| compound | symmetry | case | method | remark | result |
|---|---|---|---|---|---|
| DyPt4In4 | P63/mmc | - | r2SCAN | - | volume 20.1 Å^3/atom |
| AgSn4Se8 | R-3m | - | r²SCAN+rVV10 | - | compression modulus 40 GPa |
| Zn2PbGeAs4 | I-4 | - | Boltzmann equation in r²SCAN | without scattering by electrons | highest-to-lowest directional ratio of lattice thermal conductivity κ_l at 300 K obtained by solving the BTE with r2SCAN force constants 1.11; lattice contribution to the thermal conductivity along the least conducting axis at 300 K, calculated by solving the BTE with the r²SCAN functional 8.92 W/(m·K); r2SCAN BTE lattice thermal conductivity at 300 K, averaged over x, y and z 9.56 W/(m·K) |
| brownmillerite Ca2Al2O5 | - | - | r²SCAN, of the electrons alone, at long wavelengths | - | linear birefringence 0.011; index of refraction 1.791 |
| YIrSi | Pnma | - | r²SCAN, with independent particles | - | 248 nm k value of the film 1.96; optical constant n of the film at a wavelength of 248 nm 2.23 |
| D019 MoRh3 | P6_3/mmc | - | r2SCAN | - | magnetization M 0.00 Bohr magnetons per atom |
| HfTi6Sn4 | P-6m2 | - | r2SCAN | - | calculated E_g 0.00 eV |
| HgSnAs2 | I-42d | - | HSE06 with spin-orbit coupling where it matters, averaged at 300 K, over all directions | - | average effective mass of holes with the HSE06 hybrid functional 0.29 mₑ |
| Ti6Ni7Al16 | Fm-3m | - | r²SCAN, quasi-harmonic to first order | - | r²SCAN orientation-averaged coefficient of linear thermal expansion at 300 K 9.9 10⁻⁶/K; mean α_L (r²SCAN, 300–1000 K) 10.9 10⁻⁶/K; average Grüneisen parameter at 300 K (r2SCAN) 1.60; thermal pressure coefficient αK_T at 300 K calculated with r²SCAN 4.17 MPa/K |
| NiCrTe4 | C2/m | - | r²SCAN+DMFT at 600 K with a fixed double counting | - | resistivity change with the assumed scattering rate scaled by 0.1 64 % |
| Gd2InSbO7 | Imma | - | r2SCAN | - | maximum magnetic moment on an individual atom 6.87 μ_B; saturation magnetisation μ_0M_s 0.00 T; lowest energy among non-FM spin configurations, referenced to FM -2 meV per magnetic atom |
| Hf2Pd3Zn | P4mm | - | r2SCAN | - | ρ_calc 12.28 g/cm^3; decomposition energy (negative if stable) -27 meV per atom; atomization energy per atom 5.18 eV per atom; electronic DOS g(E_F) 0.38 per eV per atom |
| AgMg2AlS4 | Pmn2_1 | temperature: 300 | r²SCAN+rVV10 | - | κ_L,c(300 K) from DFT (r2SCAN) + phonon BTE 2.81 W/(m·K); Δκ_L/κ_L from natural to isotopically pure composition (r2SCAN+vdW, 300 K) 1.0 % |
| Zr3PdC | Cmcm | - | HSE06 | - | ΔE_f -0.77 eV per atom |
| Ti3NbIn2C2 | P3m1 | - | PBEsol | - | calculated E_g 0.00 eV |
| Nb6AlC4 | Cmcm | - | r2SCAN | - | electrical resistivity due to phonon scattering at 300 K in the direction of highest conductivity, calculated with r²SCAN 46.72 μΩ-cm |